## Pd4Ni5 [I4/mmm], (110) slab, 11.0 Å thick film
r²SCAN results
net spin moment: 0.62 μ_B/atom